DFT results

- the aqueous reaction Si(OH)2(CH3)2 + H3PO4 → Si(OH)(CH3)2(OP(O)(OH)2) + H2O, undissociated molecules at 1 mol/L in pure water, no explicit solvent: DLPNO-CCSD(T)/CBS//B3LYP-D4 plus ωB97M-V/SMD solvation (remark: checked against only a few measurements) Gibbs energy of reaction at 25 °C -3.0 kJ/mol
- H-passivated Si(111) (one H per top Si atom) in which 2.6 H/nm² have been swapped for I, removal of one surface atom as SiI(g), cell area 1.15 nm²: r2SCAN+rVV10 (remark: not checked against measurements; an upper bound) removal energy (at the easiest site found, with any ligands taken from the surface) 6.48 eV
- niobium phosphide in I4$_{1}$md, no. 109, freestanding 0.5-nm-thick (100)-oriented thin film, 3-atomic-layer-thick film: RPBE on rescaled r2SCAN geometries (remark: functionals differ widely on its moments) density of states at the Fermi level 0.868 states/(eV atom)
- the product complex of the gas-phase protolysis Ti(N(CH3)2)3Cp + HCl → Ti(N(CH3)2)2CpCl + HN(CH3)2, singlet: ωB97M-V//ωB97X-D3(BJ) (remark: not checked against measurements) enthalpy at 298 K relative to the separated reactants -94.8 kJ/mol
- gas-phase reaction InMe2(nPr) → InHMe2 + propene: PBE0-D3(BJ) magnitude of the transition state's imaginary frequency 834 cm-1, C-H distance in the transition state (breaking bond) 1.684 Å, In-C distance in the transition state (breaking bond) 2.377 Å, In-H distance in the transition state (forming bond) 1.873 Å
- amorphous indium gallium zinc oxide with an atomic ratio of In:Ga:Zn = 5:1:3, O atom (bonded to 1 In, 1 Ga and 1 Zn; to 1 In, 1 Ga and 2 Zn without the defect; 2.49 Å from the defect) at interstitial H (charge +1; as a hydroxyl; nearest metals Ga at 2.4 Å, Zn at 2.5 Å, Zn at 2.6 Å, Zn at 3.1 Å and Ga at 3.2 Å): HSE06 on r2SCAN geometries (remark: such values missed their lab check; a learned potential made the glass; includes a lasting rearrangement of the glass) quadrupole coupling C_Q of ¹⁷O -5.10 MHz
- initially clean m-HfO$_{2}$(001) with 2.8 HBr/nm² adsorbed (rearranged structure), cell area 1.05 nm²: r2SCAN+rVV10 highest occupied level of the slab's upper half (relative to vacuum) -7.42 eV, lowest unoccupied level of the slab's upper half (relative to vacuum) -3.34 eV
- antimony cluster (n = 5) on a monolayer WSe$_{2}$ support, most favorable adsorption geometry found, cluster unreacted with the surface: r2SCAN+rVV10 (remark: this method missed its lab check) binding energy per atom against isolated adatoms (positive if bound) 2.02 eV, energy to detach one atom as an isolated adatom 1.44 eV, binding energy per atom against free atoms (positive if bound) 2.27 eV, energy to split into adsorbed clusters of 3 and 2 atoms 2.37 eV
- zirconium monobromide in R$\bar{3}$m, no. 166: PBEsol + Boltzmann transport with electron-phonon scattering (remark: the same calculation in r2SCAN missed its lab check on Hall coefficients for a constant mean free path; without dispersion, so weakly bound layers or chains may lie too far apart; its Fermi surface is small, so slight doping could change this greatly; it has a gap, or nearly one, in some functional, so may be no metal; so anisotropic that a polycrystal's value can lie far from the mean; numerically unsure, as it hardly conducts in one direction; may not be converged) ordinary weak-field Hall coefficient at 295 K (negative if electron-like) (field along a) 14.3 ×10⁻¹⁰ m³/C, ordinary weak-field Hall coefficient at 295 K (negative if electron-like) (field along c) 116 ×10⁻¹⁰ m³/C, ordinary weak-field Hall coefficient at 295 K (negative if electron-like) (averaged over directions) 48.3 ×10⁻¹⁰ m³/C
- clean (010) face of orthorhombic NiSi (Pnma, shortest axis b), N atom (bonded to N, and to Si and Ni of the surface) of intact adsorbed N2O, coverage = 0.89/nm2: PBEsol ΔSCF on r2SCAN+rVV10 geometries (remark: not checked against measurements; the thin slab distorts; the surface is metastable, as it has a lower form; at best metastable, as a reacted form is lower; a bond of the surface opens) core-level N 1s binding-energy shift (relative to N bonded to N in gaseous N2O, after adding the adsorbate-free surface's work function) -5.76 eV
- single gas-phase pair of neutral Cs atoms, lowest potential curve found, separated-atom asymptote set to zero: scalar-relativistic Hartree-Fock (remark: not checked against measurements) interaction energy (2.4 Å apart) 6.810 eV, interaction energy (2.6 Å apart) 4.214 eV, interaction energy (2.8 Å apart) 2.721 eV, interaction energy (3 Å apart) 1.816 eV, interaction energy (3.25 Å apart) 1.162 eV, interaction energy (3.5 Å apart) 0.777 eV
- electron-impact fragmentation of AsI$_{3}$ gas into the cation AsI$_{2}$⁺ and the atomic anion I⁻: B2GP-PLYP-D3(BJ)//ωB97X-D3(BJ) (remark: not checked against measurements) thermochemical threshold energy at 0 K 6.95 eV
- Si$_{4}$O$_{5}$N$_{2}$ in the amorphous state, one Ar atom, at one supercell's bottleneck, ringed by 8 Si, 4 N and 4 O atoms and centred 1.83 Å from the nearest atom of the empty host, with a closest Ar–O contact of 2.45 Å: r2SCAN+rVV10 (remark: a learned potential made the glass) length of the hop over the barrier 5.1 Å, largest net move of an atom of the glass in the hop over the barrier 0.3 Å, barrier of that single hop from its shallower side (at coarser settings) 1.97 eV, barrier of that single hop from its deeper side (at coarser settings) 2.97 eV
- aqueous cleavage of the Sn-O bond of Sn(CH3)(OH)2-OSn(OH)2CH3 (a cluster model of a tin-oxo resist) by two HF, 3 extra explicit H2O, [preassociated etchant] = 1 M, via initial coordination of the entering group to the metal: LC-ωPBE-D3(BJ)/SMD//B3LYP-D4 (remark: this method missed its lab check; the metal has fewer neighbors than in many solids, so may react far more easily than its film; the metal may hold too few waters; ωB97M-V's barriers on metals are below measured ones; forms with a further bridge, which can be much lower, were left out) Gibbs energy barrier at 25 °C (largest rise from the reactants or any minimum reached first) 36.0 kJ/mol, log10 of the Eyring rate per bond in s⁻¹ (25 °C, 1 mol/L of preassociated etchant) 6.5
- rock-salt polymorph of MgO, I4/mmm phase in a (001) film epitaxially constrained to the NbN lattice, pseudocubic setting with a ≤ b: PBEsol on r2SCAN+rVV10 geometries (remark: this method missed its lab check) optical permittivity along a 3.32, optical permittivity along b 3.32, optical permittivity along c 3.12
- wurtzite Al0.75Sc0.25N with La on 8.33% of the cation sites, (0001) film at +2% biaxial strain, one quasi-random Al32Sc12La4N48 cell: LDA (remark: not checked against measurements) static permittivity perpendicular to c (at fixed strain) 11.53, static permittivity along c (at fixed strain) 17.18
- hexafluorobutadiene adsorbed on β-Si3N4(0001) with 6.0 OH and 6.0 NH per nm², coverage 0.67 per nm², intact: r2SCAN+rVV10 (remark: the surface is metastable, as it has a lower form) net Bader charge on the adsorbate -0.02 e, vacuum level shift on adsorption -0.16 eV
- bare cubic TaN(100), distorted, Hf atom (bonded to 3 N and 5 C, and to N of the surface) of intact adsorbed HfCp(NMe2)3, coverage 0.65 per nm²: r2SCAN on r2SCAN+rVV10 geometries (remark: the thin slab distorts; the surface is metastable, as it has a lower form; a bond of the surface opens) Bader charge of Hf (ground state) 2.17 e, Bader charge of Hf (with the core hole, counting its charge) 1.85 e, adsorbate's gain of Bader electrons with the core hole (which overstates the charge transfer) 1.15
- a 5-atom Ti cluster on bare GaN(10-10), lowest form found, unreacted with the surface: r2SCAN+rVV10 (remark: this method missed its lab check; rests on an intact structure that is metastable against reacting with the surface; the flat form isn't level) binding energy per atom against isolated adatoms (positive if bound) -0.05 eV, energy to detach one atom as an isolated adatom -0.26 eV, energy per atom relative to the bulk metal 0.54 eV, binding energy per atom against free atoms (positive if bound) 4.34 eV, energy to split into adsorbed clusters of 3 and 2 atoms -0.90 eV
- F interstitial in amorphous In-Ga-Zn-O (In:Ga:Zn = 2:1:3), charge -1, as a fluoride ion, with F bonded to Zn at 2.13 Å, Zn at 2.21 Å, In at 2.21 Å: r2SCAN (remark: a learned potential made the glass) highest harmonic wavenumber of the defect's atoms, with the host held 341 cm-1, Bader charge of that F -0.81 e
- migration of carbon in the plane of the coincidence interface between Rh(111) and the N-terminated (111) face of TiN, commensurate 16:13 interface supercell, rotated 13.9°, TiN strained -0.4%/-0.4%: PBEsol (remark: the same calculation in r2SCAN missed its lab check; an idealized interface) migration barrier of the interstitial C (along [-101]) 1.37 eV, migration barrier of the interstitial C (along [1-21]) 1.37 eV
- an O vacancy near the interface of SiO2 on 4H-SiC(11-20), 0.6 Å into the amorphous SiO2 from interface 1, at a site bonded to 2 Si: r2SCAN (remark: one site in one model; shallow levels aren't counted) stable charge across the gap of 4H-SiC 0.00 e
- B19 MoRh in Pmma, (001) top surface, current in that plane and perpendicular to [010], single crystal with fully diffuse surfaces: PBEsol + a Boltzmann size-effect model (remark: not checked against measurements; its bulk resistivity comes from a calculation that missed its lab check; the lattice has imaginary phonons at 295 K in one or more functionals) thin-film resistivity at 295 K (5 nm thick) 16.3 μΩ cm, thin-film resistivity at 295 K (10 nm thick) 14.0 μΩ cm, thin-film resistivity at 295 K (20 nm thick) 12.7 μΩ cm
- (0001) face of ruthenium with 0.25 monolayer of atomic oxygen in a (2×2) superstructure on threefold hcp sites, reaction Pt(MeCp)Me3 → Pt(MeCp)Me2* + Me* (dissociative adsorption), surface supercell of 1.01 nm²: r2SCAN+rVV10 Bader charge of the reacting Ru atom at the transition state 0.21 e, Bader charge of the reacting Pt atom at the transition state 0.52 e, Bader charge of the reacting C atom at the transition state -0.41 e